{"compound": "amorphous-phase InGaZnO₄", "system": "Ga atom (with a share of the trapped electrons; neighbours O at 1.87, 1.90 and 1.93 Å; nearest metal Zn at 2.62 Å; 1.82 Å from the defect) at an O vacancy (charge 0; the missing O was bonded to 1 Ga and 3 Zn; nearest metals Zn at 1.7 Å, Zn at 1.8 Å, Ga at 1.8 Å, Zn at 2.6 Å and In at 3.4 Å)", "method": "r2SCAN", "remark": "a learned potential made the glass", "gain of s electrons in the atom's sphere (relative to the same atom without the defect)": 0.07}